crystal  symmetry  case  theory  surface energy [J/m²]
Fe4CoRh3  Im-3m  (321) surface  r²SCAN  2.36